Computed values

α-cristobalite SiO2(101) with a single-silanol density of 4.9 nm⁻², band of the symmetric C-H stretch of CH2 bonded to C and Mo (one mode per cell) at the reacting site after the step O-MoCl4* + BEt3 → O-MoEtCl3* + BEt2Cl (earlier: MoCl5 binds at O-H and loses Cl as HCl), 1.6 nm² cell by r2SCAN+rVV10 (remark: not checked against measurements; the product may have lower forms) → infrared intensity (per cell, field normal to the surface) 3.8 km/mol